Simulation summary

[DFT (PBEsol)] HgBiSb in P3m1: mean density of states in a window of roughly ±0.4 eV centred on EF = 0.378 states/eV per atom, highest Γ-point phonon frequency of the simulation cell = 126.1 cm^-1, E_mix (ref. HgSb2 and HgBi2, both P-3m1) = 0.889 meV atom⁻¹
[PBEsol+D3] Au4SnSiBi4 in Pm: mean density of states in a window of roughly ±0.4 eV centred on EF = 0.443 states/eV per atom
[DFT-LDA] Pd3O8 in R-3, cell parameters taken from Ni3O8: mean density of states in a window of roughly ±0.4 eV centred on EF = 0.508 states/eV per atom
[DFT (PBEsol)] ordered Ba0.5Ca1.5Ag in P4mm: mean density of states in a window of roughly ±0.4 eV centred on EF = 0.866 states/eV per atom, highest Γ-point phonon frequency of the simulation cell = 178.7 cm^-1